Calculations on the reaction Al* + 3 F* + 2 PEt3(g) → Al vacancy + AlF3(PEt3)2(g) at a top Al atom (originally bonded to 3 F and 3 O) on (0001) surface of fluorinated α-Al2O3, 10.2 F atoms/nm² (1.37 nm² cell of a rebuilt version of the surface) with RPBE//r²SCAN+rVV10 (remark: not checked against measurements; the surface has many rebuilt forms, and lower ones may exist) yield an energy of the overall reaction per atom removed of 1.23 eV.

Calculations on the H-As pair (H_i–As_B) in c-BAs (charge +1, C3v symmetry, local vibrational mode: the highest of 2, mainly a stretch of As-H) with RPBE at r²SCAN's lattice (remark: the cell may be too small) yield a harmonic vibrational frequency (64-site supercell, single k-point) of 1940 1/cm.

With DD-PBE0 on HSE06 geometries, we obtain for Ca on Ga's site next to a vacancy of O in beta-Ga2O3 [C2/m] (charge +3, spin 1, on the Ga site with 4 O at a mean 1.84 Å and the O site with 3 Ga at a mean 1.91 Å, about C1 symmetry, nucleus: Ga with 4 O at 1.83 to 1.85 Å, 3.32 Å from the atom with the most spin) (remark: the isotropic part lacks core polarization) a Fermi contact term for ⁶⁹Ga of -14.3 MHz and a dipolar hyperfine coupling T(⁶⁹Ga) (A∥ = A_iso + 2T) of 0.37 MHz.

Calculations on diffusion of the pair of substitutional Mn and a vacancy on Ni sites in bulk CsCl-type NiAl with DFT-PBEsol (remark: not checked against measurements) yield a barrier to migration of 2.70 eV.

Calculations on a single tungsten atom on the (100) face of silver with transition-state theory on r²SCAN+rVV10 (remark: this method missed its lab check on barriers) yield an adatom hop rate per path along the easy diffusion direction at 25 °C of 82 s⁻¹, an adatom hop rate per path along the easy diffusion direction at 100 °C of 10000 s⁻¹, an adatom hop rate per path along the easy diffusion direction at 250 °C of 2.6e+06 s⁻¹ and an adatom hop rate per path along the easy diffusion direction at 400 °C of 5.4e+07 s⁻¹.

With HISS, we obtain for W on Hf's site near the interface of monoclinic HfO2(001) on amorphous SiO2 (1.1 Å into the monoclinic HfO2 from interface 2, at a site bonded to 7 O, Fermi level at the VBM of monoclinic HfO2, against bcc W and hcp Hf) (remark: one site in one model; a hybrid's energy for a metal is a doubtful reference; not checked against measurements) a formation energy (q = +2) of -1.30 eV, a formation energy (q = +1) of 2.10 eV, a formation energy (q = 0) of 6.32 eV and a formation energy (q = -1) of 12.07 eV.

Calculations on vacancy-mediated Sb diffusion in RuSi [Pm-3m, cubic] (substitutional on the Si site, paired with V_Si) with DFT-r2SCAN yield a net atomic charge of Sb from Bader analysis, lowest-energy state of 0.63 e, a local magnetic moment on Sb in the most stable configuration of 0 μB, a defect relaxation volume in the ground state of 3.6 Å^3, a minimum Sb-Ru distance in the ground state of 2.57 Å and a minimum Sb-Si distance in the ground state of 2.98 Å.

With rev-vdW-DF2, we obtain for S absorbed interstitially below the ferromagnetic Co(0001) surface (2.1 S atoms/nm², lowest-energy site 2.15–4.3 Å below the surface) (remark: this method missed its lab check on pure metals; metastable, as a structure with a displaced host atom lies lower) an absorption energy (μ_S = E(H2S) − E(H2), gas-phase references, exothermic negative) of 2.40 eV and an energy relative to adsorbed S of 4.48 eV.